DFT results

Calculations on YNi3Be2 [P6/mmm] with r²SCAN+rVV10 yield a volumetric mass density of 6.49 g/cc, a decomposition energy (negative if stable) of -21 meV/atom, a cohesive energy of 4.92 eV atom⁻¹ and a total DOS at the Fermi energy of 0.44 per eV per atom.

With r²SCAN, we obtain for ReGaCs2O6 [P-1] a volumetric mass density of 4.76 g/cc and a cohesive energy of 4.85 eV atom⁻¹.

With r²SCAN+rVV10, we obtain for SnHfTl2Se4 [C2/c] a volumetric mass density of 7.74 g/cc, a decomposition energy (negative if stable) of -4 meV/atom and a cohesive energy of 4.10 eV atom⁻¹.

Calculations on Ca2Ge3Te5 [Cm] with r²SCAN yield a volumetric mass density of 5.16 g/cc, a decomposition energy (negative if stable) of 65 meV/atom and a cohesive energy of 3.46 eV atom⁻¹.

With r²SCAN+D4, we obtain for BiSeI [Pnma] a volumetric mass density of 6.83 g/cc and a decomposition energy (negative if stable) of -14 meV/atom. Measurements on it find a density of 7.16 g/cm³ (298 K, X-ray).

With r²SCAN, we obtain for WLi4O5 [P-1] a volumetric mass density of 5.47 g/cc, a decomposition energy (negative if stable) of -48 meV/atom and a cohesive energy of 5.24 eV atom⁻¹.

Calculations on Fe3Si [Pm-3m] with r²SCAN yield a volumetric mass density of 6.98 g/cc, a cohesive energy of 4.87 eV atom⁻¹ and a total DOS at the Fermi energy of 0.48 per eV per atom. Measurements on Fe3Si (Fm-3m) find a density of 7.24 g/cm³ (X-ray).

Calculations on Na5HP2O8 [Cm] with r²SCAN yield a volumetric mass density of 2.51 g/cc, a decomposition energy (negative if stable) of 35 meV/atom and a cohesive energy of 4.56 eV atom⁻¹.

Calculations on MgPd2Al [Fm-3m] with r²SCAN yield a volumetric mass density of 7.35 g/cc, a decomposition energy (negative if stable) of -5 meV/atom and a total DOS at the Fermi energy of 0.35 per eV per atom.

With r²SCAN, we obtain for TeBr2F2 [Fmm2] a volumetric mass density of 3.80 g/cc, a decomposition energy (negative if stable) of 105 meV/atom and a cohesive energy of 2.56 eV atom⁻¹.

Calculations on LaGeTaO6 [P312] with r²SCAN yield a volumetric mass density of 6.80 g/cc, a decomposition energy (negative if stable) of 37 meV/atom and a cohesive energy of 6.56 eV atom⁻¹.

Calculations on BaSrNb2O7 [Cmc21] with r²SCAN yield a volumetric mass density of 5.47 g/cc, a decomposition energy (negative if stable) of 12 meV/atom and a cohesive energy of 6.51 eV atom⁻¹.

Calculations on Nb2Zr3Si3C [Pc] with r²SCAN yield a volumetric mass density of 6.23 g/cc, a decomposition energy (negative if stable) of 267 meV/atom, a cohesive energy of 6.40 eV atom⁻¹ and a total DOS at the Fermi energy of 0.32 per eV per atom.

With r²SCAN, we obtain for MgCdF4 [Cmc21] a volumetric mass density of 4.82 g/cc, a decomposition energy (negative if stable) of 79 meV/atom and a cohesive energy of 4.14 eV atom⁻¹.

Calculations on HgHfO3 [R-3c] with r²SCAN yield a volumetric mass density of 10.87 g/cc and a cohesive energy of 5.44 eV atom⁻¹.

With r²SCAN+rVV10, we obtain for NaSbO2 [C2/c] a volumetric mass density of 4.92 g/cc, a decomposition energy (negative if stable) of 16 meV/atom and a cohesive energy of 4.06 eV atom⁻¹.